Simulation summary

compound	symmetry	case	functional	remark	result
an isolated pair of neutral Si and Sr atoms	-	lowest electronic state found, relative to the separate atoms	scalar-relativistic r2SCAN	not checked against measurements	interatomic potential at 1.1 Å 77.25 eV; interatomic potential at 1.2 Å 51.56 eV; interatomic potential at 1.3 Å 34.27 eV; interatomic potential at 1.4 Å 22.80 eV; interatomic potential at 1.5 Å 15.21 eV; interatomic potential at 1.6 Å 10.17 eV
amorphous form of In2O3	-	O atom (bonded to 4 In; 3.21 Å from the defect) at interstitial H (charge -1; as a hydroxyl; nearest metals In at 2.4 Å, In at 2.5 Å, In at 2.6 Å, In at 2.8 Å and In at 3.1 Å)	HSE06 on r2SCAN geometries	such values missed their lab check; a learned potential made the glass; the structure isn't a minimum in HSE06; metals trap two of the electrons, and in HSE06 such forms are almost never as stable as charge +1; includes a lasting rearrangement of the glass	oxygen-17 quadrupolar coupling C_Q -1.55 MHz
AlF2I* -> AlFI* + F* on γ-TiAl(110) with Al termination	-	-	rev-vdW-DF2	this method puts whole depositions too far uphill	energy of reaction with all species adsorbed separately 0.41 eV
Mo adatom on a free-standing 1H-MoS2 monolayer containing a single top-layer S vacancy	-	-	rev-vdW-DF2 on r2SCAN+rVV10 geometries	not checked against measurements; from below, a trap on the path costs more to leave; assumes that the spin changes freely	energy barrier for penetration through the sheet from above, measured from the landing site 3.34 eV; activation energy for passing through the sheet from below, starting from the landing site 1.02 eV
the reaction CH3C(CH3)OH* → CH3C(CH3)O* + H* on Mo(110)	-	-	rev-vdW-DF2	this method missed its lab check	transition-state energy relative to the adsorbed reactant 0.55 eV
SiO2 on Si(110)	-	Si dangling bond (backed by three Si, a centre of the Pb family) near the interface, 0.8 Å into the Si from interface 2, total charge 0, reaction: Si• + H2 → Si-H + H	r2SCAN+rVV10 + transition-state theory with a kT/h prefactor	one path at one site in one model; the released atom ends up bonded, not free; the same calculation in HSE06 missed its lab check	decadic logarithm of the forward rate constant in 1/s, corrected for zero-point energy, at 125 °C 1.5; decadic logarithm of the forward rate constant in 1/s, corrected for zero-point energy, at 400 °C 6.4; base-10 logarithm of the reverse rate constant (s⁻¹) including zero-point energy at 125 °C 10.8; base-10 logarithm of the reverse rate constant (s⁻¹) including zero-point energy at 400 °C 11.9
an isolated pair of neutral Pd atoms	-	lowest electronic state found, head-on collision, by centre-of-mass energy	scalar-relativistic LDA	not checked against measurements	minimum internuclear distance at a collision energy of 1000 eV 0.697 Å; minimum internuclear distance at a collision energy of 3000 eV 0.501 Å
a-SiO2 with 4.1 OH/nm²	-	etch step (*O)3SiF + H2O(g) → (*O)2SiF(OH) + *OH (H2O breaking the Si-O back bond), initial bond lengths at one Si site: Si–F 1.59 Å, Si–O 1.60, 1.63, 1.63 Å, cell area 1.45 nm²	ωB97M-V//r2SCAN+rVV10	r2SCAN+rVV10 missed its lab check on barriers; one patch of a glass that a learned potential made; one site of one small amorphous model; the reference surface relaxed to a lower form; the surface is metastable, as it has a lower form	intrinsic barrier from the adsorbed state 1.51 eV; relative energy of the transition state, with the separated reactants as zero 0.79 eV; E_a,rev 1.95 eV
CCHCHC* → CHCHC* + C* on Ru(10-11)	-	-	harmonic transition-state theory on RPBE//rev-vdW-DF2	-	log10 k_f(200 °C) in s⁻¹ -1.1; log10 k_f(300 °C) in s⁻¹ 1.4; log10 k_f(400 °C) in s⁻¹ 3.2; log10 of the backward rate constant in site⁻¹ s⁻¹ at 300 °C and unit coverages -0.6
amorphous GaZnO_x (Ga/Zn = 1/2)	-	O atom (bonded to 3 Zn; 2.86 Å from the defect) at interstitial H (charge -1; as H on metal; nearest metals Zn at 1.7 Å, Zn at 1.7 Å, Zn at 2.8 Å, Ga at 2.8 Å and Zn at 3.1 Å)	HSE06 on r2SCAN geometries	such values missed their lab check; a learned potential made the glass; usually not the lowest form at this charge	oxygen-17 quadrupolar coupling C_Q 5.13 MHz
zinc-blende GaAs	F-43m	Ga on As's site, charge +1, spin 3/2, about Td symmetry, nucleus: Ga with 4 Ga at 2.56 to 2.59 Å, part of the defect and with the most spin	DD-PBE0 on HSE06 geometries	the ground state is unsure; the isotropic part lacks core polarization	isotropic hyperfine parameter a(⁶⁹Ga) -79.8 MHz; dipolar hyperfine coupling T(⁶⁹Ga) (A∥ = A_iso + 2T) 0.00 MHz
a-InGaZnO4 model prepared by cooling at 3 K/ps	-	O atom (bonded to 1 In and 2 Ga; 3.22 Å from the defect) at an O vacancy (charge 0; the missing O was bonded to 2 In and 1 Zn; nearest metals Zn at 1.6 Å, In at 1.9 Å, In at 1.9 Å, Ga at 3.3 Å and Zn at 3.6 Å)	r2SCAN	such values missed their lab check; a learned potential made the glass	oxygen-17 quadrupolar coupling C_Q 5.35 MHz; electric field gradient asymmetry parameter 0.46
HfO2:Ti (Pca2₁, Ti on 6.25% of cation sites)	-	polar-phase (001) in-plane lattice, ε_∥ = +3%, this phase in its lowest-energy epitaxial orientation, single quasirandom Hf30Ti2O64 supercell	r2SCAN	not checked against measurements	total energy referenced to the monoclinic film 93.4 meV per formula unit
amorphous In-Ga-Zn oxide (In:Ga:Zn = 10:1:1)	-	O atom (bonded to 3 In and 1 Zn; 3.44 Å from the defect) at interstitial H (charge -1; as a hydroxyl; nearest metals In at 2.5 Å, In at 2.6 Å, In at 2.8 Å, In at 2.8 Å and Zn at 3.4 Å)	r2SCAN	not checked against measurements; a learned potential made the glass; it may ionize in a larger cell; metals trap two of the electrons, and in HSE06 such forms are almost never as stable as charge +1; without the cell's charged background, about 0.2 eV higher per unit of positive charge; with the core hole its sign may differ	O 1s XPS binding energy shift (initial-state approximation) referenced to the mean of all O sites in the defect-free film 0.11 eV; initial-state oxygen 1s core-electron binding energy minus that of the same atom without the defect -0.25 eV
cubic HfN	Fm-3m, cubic	zinc at the nitrogen position (Zn_N), rich limits from the elemental reference phases or the onset of spontaneous vacancy formation, neglecting secondary compound phases	RPBE on r2SCAN geometries	not checked against measurements	solution energy of Zn under Hf-rich conditions, relative to bulk Zn 3.58 eV; solution energy of Zn under N-rich conditions, relative to bulk Zn 4.35 eV
pair of neutral Al and Br atoms in vacuum	-	for the lowest-energy unrestricted determinant found	scalar-relativistic ωB97M-V	unlike r2SCAN's	excess of α over β electrons at an interatomic distance of 0.3 Å 2; excess of α over β electrons at an interatomic distance of 0.45 Å 2; excess of α over β electrons at an interatomic distance of 0.5 Å 2
substitutional N on the S site in freestanding 1T-HfS2 monolayer	-	-	r2SCAN+rVV10	-	q at E_F = E_VBM + E_g/2 -1 e
the reaction 1/2 [CoCl2]2(g) + 3/2 Si2H6(g) → CoSi2(s) + SiCl2(g) + 9/2 H2(g)	-	-	ωB97M-V with measured sublimation enthalpies and rev-vdW-DF2's formation energy of the solid	this method missed its lab check	reaction enthalpy ΔH at T = 298 K -2.40 eV
Ru adatom on freestanding h-BN monolayer with a one-ring, six-atom pore, 6 rim atoms each bonded to one H	-	-	r2SCAN+rVV10	not checked against measurements; a lower site may be missing; the atom pulls one of the sheet's from its place; a trap on the path costs more to leave; leaving the opening costs more	E_b for penetration through the sheet, from the landing site 0.38 eV
Σ43 (556)[1-10] symmetric tilt grain boundary in bcc Ta	-	-	r2SCAN	a lower structure may exist; may depend on the cell's size	shortest Ta-Ta contact 2.61 Å
wz-GaN:Zn,Zr with 8.33% Zn and 8.33% Zr as percentages of all cation sites	-	zero pressure, one Ga40Zn4Zr4N48 SQS	r2SCAN+rVV10	-	ECN of N 3.9; d_mean(N), bond length 1.963 Å
gas-phase electron-impact dissociative ionization e + SiHI → SiI⁺ + H + 2e	-	-	ωB97M-V//ωB97X-D3(BJ)	not checked against measurements	0 K thermochemical limit for the reaction 10.18 eV
the aqueous cleavage of the Si-N bond of Si(NH2)2F-NHSiH3 (a cluster model of silicon nitride) by HF2⁻ with NH4⁺	-	3 further explicit waters, etchant at 1 mol/L, its parts already together, associative path	ωB97M-V/SMD//B3LYP-D4	this method missed its lab check	E_elec(RC) rel. to isolated reactants -41.5 kJ mol⁻¹; electronic energy of TS1 (Si–F bond formation) relative to the isolated reactants -35.3 kJ mol⁻¹; first-intermediate (adduct) electronic energy relative to the free reactants -106.7 kJ mol⁻¹; electronic energy of the second transition state (hydrogen transfer) with respect to the isolated reactants -76.2 kJ mol⁻¹; relative electronic energy of the second intermediate (adduct, separated reactants set to zero) -89.1 kJ mol⁻¹; electronic energy of the third transition state (formation of the Si–F bond) with respect to the isolated reactants -78.8 kJ mol⁻¹
amorphous silicon nitride with excess silicon and 13 at.% incorporated H (SiN:H, simulated as Si52N56H16)	-	reaction Si-N + HF → Si-F + H-N of one molecule with one Si-N bond, at one reaction site screened for a low transition-state energy, with a 1.78 Å bond, first shell of attacked Si: 3 N and 1 Si, of leaving N: 3 Si at 103° and 113° from that bond	PBE0-D3(BJ) on r2SCAN+rVV10 geometries	barely checked against measurements; the glass is a bond-switching model; probably about 0.2 eV too low, to judge by coupled cluster on molecules; the attacked bond doesn't fully break	relative TS energy ΔE_TS (w.r.t. the gas-phase reactant and guest-free glass) -0.17 eV; barrier height from the molecule's lowest-energy configuration adjacent to the bond 0.30 eV
pristine Si(001)(2×1)	-	band of the wag of SiH2 bonded to C and Si (mixed with the rock of CH3 bonded to Si; one mode per cell) at the reacting site after the step SiH3CH3(g) → SiH2CH3* + H* (at the two atoms of one dimer (bare Si and bare Si)), 2.4 nm² surface cell	r2SCAN+rVV10	not checked against measurements; this method's intensities are noisy on Si and Ge, and weak ones by twofold or more; the product may have lower forms	surface-normal component of the infrared intensity per cell 7.2 km/mol
the gas-phase dissociation SiH3(OEt) → SiH3 + OEt	-	-	r2SCAN-D4//ωB97X-D3(BJ)	not checked against measurements; a structure keeps a stray imaginary mode	BDE(0 K) 4.33 eV
ZrPtAl	P-62c	r2SCAN structure	HSE06 + Boltzmann transport with a constant mean free path	the same calculation in r2SCAN missed its lab check; so anisotropic that a polycrystal's value can lie far from the mean	single-band carrier concentration at 295 K from the absolute value of the mean R_H 0.783 ×10²² cm⁻³; μ_H(295 K) per nm of mean free path 2.87 cm²/Vs
surface reaction AlCl2(ads) + NiCl2(ads) → AlCl3(ads) + NiCl(ads) on Al/Ni-terminated NiAl(110)	-	-	RPBE//rev-vdW-DF2	the saddle is only one stage's, and another may be higher; DFT didn't follow the whole path	activation energy relative to the separately adsorbed reactants 0.44 eV
rutile TiO2 with 2 W for Ti and 1 Ti vacancy in 8 formula units	-	lowest arrangement found, stress-free, space group C2/m	DD-PBE0 on r2SCAN+rVV10 geometries	not checked against measurements; its symmetry isn't settled	calculated energy band gap 3.27 eV
surface reaction CH3CN(ads) + O(ads) → CH2CN(ads) + OH(ads) on Cu(111)	-	-	r2SCAN+rVV10//rev-vdW-DF2	the same calculation in rev-vdW-DF2 missed its lab check; a lower minimum lies just before the saddle	activation energy relative to the separately adsorbed reactants 0.22 eV
gas-phase unimolecular decomposition of the GeFCl cation to GeCl + F⁺	-	-	ωB97M-V//ωB97X-D3(BJ)	not checked against measurements	E_diss at 0 K 12.14 eV
β-Si3N4(0001) with 6.0 NH2 and 6.0 NH per nm²	-	F atom (bonded to Ta; accepting an H bond from N; one of 5 alike) of intact adsorbed TaF5, coverage 0.67 per nm²	r2SCAN on r2SCAN+rVV10 geometries	-	net Bader charge of the fluorine atom in the ground state -0.69 e; F Bader charge (core-hole state, incl. hole charge) 0.03 e; adsorbate's uptake of Bader electrons in response to core ionisation (overstates the charge transfer) 0.14; spread of the F 1s initial-state shifts across like atoms (highest minus lowest) 0.33 eV